First-principles data

CsTh6Ga2Al5Ge2Si9 (P-6m2) by r2SCAN -> shear modulus of elasticity 40 GPa, Young's modulus of elasticity 102 GPa
Ba3 Ge1 O1 (P4$_2$/nmc, no. 137) by r2SCAN+rVV10 -> volumetric mass density 5.46 g/cm³, cohesive energy 4.27 eV per atom